r2SCAN+rVV10 gives Immm CsS(011) on P63mc GaN(11-20) a work of separation W_sep of 0.56 J/m2, a shortest distance across the interface of 2.58 Å and an interface dipole of -2.80 eV. r2SCAN with HSE06 band edges predicts that Fe on diamond(110) (remark: this method failed its lab check) has a Schottky barrier Φn of 4.18 eV and a Schottky barrier Φp of 1.12 eV. In the lab, Fe on C (diamond) shows a Schottky barrier for holes of 0.54 eV ((001) face, hydrogen-terminated surface, I-V). r2SCAN+rVV10 gives Pca2_1 CoAsS(010) grown on P-43m Cu3VSe4(100) a work of separation W_sep of 0.71 J/m2, a shortest distance across the interface of 2.29 Å and an interface dipole of 0.06 eV. r2SCAN with HSE06 band edges predicts that Si(001) covered by Mo3Si, with Sn segregated at the interface (remark: this method failed its lab check) has a Schottky barrier Φn of 0.48 eV and a Schottky barrier Φp of 0.64 eV. r2SCAN+rVV10 gives Fm-3m YSb(100) grown on P6_3/mmc BaNiO3(11-20) a shortest distance across the interface of 2.11 Å and an interface dipole of -0.33 eV. r2SCAN+rVV10 gives Pnnm CrB4(100) grown on Fm-3m TiC(100) a work of separation W_sep of 2.95 J/m2, a shortest distance across the interface of 1.49 Å and a contact potential Vc of 0.26 eV. r2SCAN with HSE06 band edges predicts that PdCoO2 on GaSb(110) (remark: this method failed a lab check: a barrier's change between two contacts on one III–V crystal; this method failed a lab check: a barrier's change between two nitrides or other such compounds on Si or Ge) has a Schottky barrier Φn of 0.60 eV and a Schottky barrier Φp of -0.06 eV. r2SCAN predicts that amorphous SiO2/predominantly crystalline HfO2 with an oxide layer of 50% magnesium and 50% scandium (remark: a learned potential made the glass) has a threshold voltage shift of -0.277 V, an increase in stack thickness of 1.809 Å and a relative energy per cation (crystalline oxide = 0) of 0.135 eV. r2SCAN predicts that Ge(001) covered by CuAl has an interface energy of 1.03 J/m2. r2SCAN with HSE06 band edges predicts that Si(001) covered by Gd5Si3, with Pt segregated at the interface (remark: this method failed its lab check; 4f levels left out) has a Schottky barrier Φn of 0.35 eV and a Schottky barrier Φp of 0.77 eV. r2SCAN gives AlAs(001) covered by ErSb an interface energy of 0.71 J/m2. r2SCAN gives c-BN(001) covered by Ru2B3 an interface energy of 3.92 J/m2. r2SCAN predicts that crystalline TcW on amorphous HfSiO4 with 4.5 O/nm² between them (remark: a learned potential made the glass; this method failed its lab check) has an effective work function of 4.923 eV. r2SCAN gives Ga-doped CoSi2/Si(001) interface with a half-filled Co plane (Ga on Si site) (1.69×10¹⁴ per cm²) (remark: the contact is strongly strained; an idealized interface; this method failed its lab check) an energy on the substitutional site in the interior of Si relative to the main interface site of 0.69 eV, an energy at the substitutional site in the seventh Si atomic layer relative to the main interface site of 0.65 eV, an energy at the substitutional site in the third Si atomic layer relative to the main interface site of 0.44 eV, a relative energy (Si site in the 2nd Si atomic layer vs. main interface site) of 0.23 eV, an energy on the substitutional site in the first atomic layer of Si relative to the main interface site of 0.32 eV and an energy of an interstitial at the interface relative to the main interface site of 0.10 eV. r2SCAN+rVV10 predicts that Pm-3m FeCo(110) grown on Im-3m W(110) has a work of separation W_sep of 5.43 J/m2, a shortest distance across the interface of 2.54 Å and a contact potential Vc of 0.18 eV. r2SCAN with HSE06 band edges predicts that GaN(000-1) covered by Nb5Si3 (remark: this method failed its lab check) has a Schottky barrier Φn of 0.63 eV and a Schottky barrier Φp of 2.52 eV. r2SCAN+rVV10 with HSE06 band edges gives Pmc2_1 InGaN2(110) [wurtzite (10-10)] deposited on Pmn2_1 Ag3PSe4(110) a valence band offset ΔEv (positive if lower in Ag3PSe4) of -0.52 eV and a conduction band offset ΔEc (positive if lower in Ag3PSe4) of -0.26 eV. r2SCAN+rVV10 predicts that Fm-3m CoSi2(111) on P4/mmm TiAl(101) has a work of separation W_sep of 3.32 J/m2, a shortest distance across the interface of 2.39 Å and a contact potential Vc of 0.84 eV. r2SCAN+rVV10 predicts that Pm-3m SrTiO3(100) on I4mm BaSrTi2O6(110) [perovskite (100)] has a work of separation W_sep of 2.92 J/m2, a shortest distance across the interface of 1.93 Å and an interface dipole of -2.72 eV. HSE06 with spin–orbit coupling gives Al0.75Ga0.25As/In0.3125Al0.6875P on GaAs(001) a conduction band offset ΔEc (positive if lower in Al0.75Ga0.25As) of -0.267 eV, a valence band offset ΔEv (positive if lower in In0.3125Al0.6875P) of 0.392 eV, a computed bandgap of Al0.75Ga0.25As of 1.961 eV and a computed bandgap of In0.3125Al0.6875P of 2.087 eV. r2SCAN gives Rh2Sb on AlGaN2(0001) an interface energy of 1.77 J/m2. HSE06 gives P substituting for Si at the ZrSi2(010)/Si(001) interface (1.69×10¹⁴ per cm²) (remark: an idealized interface; the same calculation in r2SCAN failed its lab check) a barrier height for electrons (ΦB,n) of 0.33 eV and a ΦBp of 0.82 eV. r2SCAN with HSE06 band edges predicts that GaN(0001) covered by Sc3RuC4 (remark: this method failed its lab check) has a Schottky barrier Φn of 1.06 eV and a Schottky barrier Φp of 2.10 eV. r2SCAN+rVV10 gives I4/mmm Ca2ZnN2(001) grown on Pbcn BiVO4(010) a work of separation W_sep of 1.09 J/m2, a shortest distance across the interface of 2.35 Å and an interface dipole of -2.68 eV.